First-principles data

(110)-oriented tetragonal Ti₅Co₄Cu surface (No. 123), film thickness 8.3 Å by r²SCAN (remark: doubtful) => work function 4.08 eV
K2HfNbO6 (Fm-3m), Cs substituting for K, 1 in 8 by r²SCAN => density of states within about 0.4 eV of the Fermi level 0.522 states/eV per atom
trigonal WMoCuAl₉ (No. 149), neutral Mo_Al center (site 2 of 4), 36-atom host supercell by r2SCAN+SOC => density of states within about 0.4 eV of the Fermi level 0.374 states/eV per atom
Rb2AuCuTe2, (100) film, about 8 Å thick (on the ordered crystal's own axes) by PBEsol+SOC => ionization potential 3.39 eV
(010)-oriented monoclinic Bi₃PS₃ surface (No. 11), film thickness 10.2 Å by LDA => electron affinity 4.61 eV
(001)-oriented tetragonal CaLa₄N₄ surface (No. 87), film thickness 7.9 Å by r2SCAN+SOC => density of states within about 0.2 eV of the Fermi level 0.547 states/eV per atom
TiCo3 (I4/mmm), (100) surface, 5.3 Å film by WC (remark: doubtful) => density of states within about 0.2 eV of the Fermi level 1.405 states/eV per atom, spin polarisation near the Fermi level -60.55 %, largest spin moment on one atom 1.542 μB
(112̄0)-oriented trigonal TiMo₂SiC₄ surface (No. 156), film thickness 8.3 Å by r²SCAN (remark: doubtful: the gap is so narrow that the bands may be crossed or inverted) => calculated smallest direct gap 0.153 eV
Sc3SnN2 (P63/mmc) by r²SCAN => lattice constant a 3.260 Å, lattice constant c 19.55 Å
(100)-oriented monoclinic Ag₂InGaSe₂Te₂ surface (No. 5), film thickness 9.3 Å by r2SCAN+D4 (remark: doubtful: it includes the strain energy of another functional's geometry) => surface energy 0.54 J/m²
(001)-oriented monoclinic Fe₂Pt₂Ni₅ surface (No. 12), film thickness 12.5 Å by r²SCAN => surface energy 1.70 J/m²
CdSnAsSb (I212121) by HSE06 => energy of formation -0.13 eV per atom
tetragonal Y₃ZnAl₂ (No. 123) by r²SCAN => density of states within about 0.4 eV of the Fermi level 0.515 states/eV per atom
(010)-oriented monoclinic Cd₂Zn₃Se₂Te₃ surface (No. 8), film thickness 4.3 Å by PBEsol => electron affinity 3.34 eV
(001)-oriented orthorhombic Ca₃RhCu surface (No. 59), film thickness 19.4 Å by rVV10 (remark: doubtful) => density of states within about 0.2 eV of the Fermi level 0.498 states/eV per atom
Pt6Pd5Ga (Immm), (001) surface, 5.8 Å film by r²SCAN => work function 5.29 eV